DFT results

- CuPO4 [No. 15]: r²SCAN calculated band gap 1.0 eV
- NaLi3Mg(CO3)3 [No. 6]: HSE06 volume per atom 11 Å³ per atom
- ZnHf(BO3)2 [No. 163]: PBE mass density 5.84 g/cm³, crystal binding energy relative to isolated atoms 6.36 eV atom⁻¹
- RbCuTiTe3 [No. 11]: r²SCAN+rVV10 modulus of elasticity in shear 14 GPa, elastic modulus 36 GPa
- orthorhombic YNiO3: r²SCAN+rVV10 mass density 6.24 g/cm³, decomposition energy ΔEd (compound minus competing phases) -68 meV atom⁻¹, crystal binding energy relative to isolated atoms 6.15 eV atom⁻¹
- CaEu4Br4F6 [No. 139], gap: HSE06, wavelength: 589, thickness: 500: an independent-particle absorption spectrum (r²SCAN, shifted to HSE06's gap) calculated energy of the absorption threshold above the fundamental gap 0.10 eV, spread in the absorption edge across light polarizations 0.58 eV, α(589 nm) 0.00 per μm, photovoltaic efficiency limit for an absorber thickness of 500 nm 1.7 %, index of refraction n for 589 nm light 1.83, birefringence Δn at 589 nm 0.065
- PtSiS [No. 14]: r²SCANh volume per atom 16 Å³ per atom
- Cs2CrS2F4 [No. 12]: r²SCAN+rVV10 volume per atom 23 Å³ per atom
- Hf5Os2Ir4Sn3 [No. 160]: PBE formation energy from the elements -0.7 eV atom⁻¹
- RbInGeTe4 [No. 82]: r²SCAN net magnetic moment μ 0.0 μ_B/atom
- Hf(SeO3)2 [P-3]: PBE net magnetic moment μ 0.0 μ_B/atom
- CsNaMn2As2 [No. 99]: r²SCAN+rVV10 mass density 4.41 g/cm³, crystal binding energy relative to isolated atoms 3.14 eV atom⁻¹